Simulation summary

triclinic C$_{4}$H$_{5}$N$_{3}$Se$_{5}$ (space group P$\bar{1}$) by r2SCAN+D3(BJ) → ΔH$_{f}$ 0.18 eV atom⁻¹
tetragonal Al$_{4}$Co$_{2}$Fe (space group I4/mmm) by SCAN (remark: doubtful: it includes the strain energy of another functional's geometry) → ΔH$_{f}$ -0.42 eV atom⁻¹
trigonal AlRhCo (space group P3m1) by PET-OMat-S (machine-learned potential) → ΔH$_{f}$ -0.10 eV atom⁻¹
cubic SnRhZrLi (space group F$\bar{4}$3m) by HSE06 → ΔH$_{f}$ -0.95 eV atom⁻¹
monoclinic BiLaSrBaO$_{6}$ (space group Cm) by LDA (remark: doubtful: it includes the strain energy of another functional's geometry) → ΔH$_{f}$ -2.68 eV atom⁻¹
orthorhombic AlCoPt (space group Pnma) by r2SCAN (remark: doubtful) → ΔH$_{f}$ -0.58 eV atom⁻¹
trigonal Yb$_{2}$H$_{3}$Br (space group P$\bar{3}$m1) by r2SCAN → ΔH$_{f}$ -1.26 eV atom⁻¹
CdHg3STe3 (space group Amm2) by SCAN → ΔH$_{f}$ -0.21 eV atom⁻¹
tetragonal Pt$_{7}$W (space group I4/mmm) by HSE06 (remark: doubtful: it includes the strain energy of another functional's geometry) → ΔH$_{f}$ -0.19 eV atom⁻¹
rhombohedral Zr$_{5}$O$_{8}$ (space group R$\bar{3}$m) by WC (remark: doubtful: it includes the strain energy of another functional's geometry) → ΔH$_{f}$ -3.10 eV atom⁻¹
monoclinic InV$_{2}$O$_{6}$ (space group C2/m) by optPBE-vdW (remark: doubtful: it includes the strain energy of another functional's geometry) → ΔH$_{f}$ -2.32 eV atom⁻¹
ScTi4In5 (space group P4/mmm) by PBEsol → ΔH$_{f}$ -0.27 eV atom⁻¹